DFT results

1. K2RuO4 (Pnma): DFT-r2SCAN (remark: has imaginary modes; without LO-TO splitting) top zone-centre optical mode 861 cm^-1
2. Sr₂CaMgSe₄ (strontium calcium magnesium selenide) (#10), T/K = 600: r2SCAN+rVV10 κ_L,a 1.6 W m⁻¹ K⁻¹, phonon thermal conductivity along b 1.5 W m⁻¹ K⁻¹, κ_ph ∥ c 1.4 W m⁻¹ K⁻¹
3. Ag₂PdO₂ (silver palladium oxide) (#71), T/K = 300: DFT-r2SCAN ω at 50% κ_ph accumulation (100 nm grains) 114 cm^-1, ω at 90% κ_ph accumulation (100 nm grains) 255 cm^-1
4. SrMgSe₂ (strontium magnesium selenide) (#166): r2SCAN+rVV10 √⟨u_c²⟩ of Sr at 298 K 0.101 Å, u_rms of Sr perpendicular to c at 298 K 0.093 Å, √⟨u_c²⟩ of Mg at 298 K 0.111 Å, u_rms of Mg perpendicular to c at 298 K 0.117 Å, √⟨u_c²⟩ of Se at 298 K 0.090 Å, u_rms of Se perpendicular to c at 298 K 0.093 Å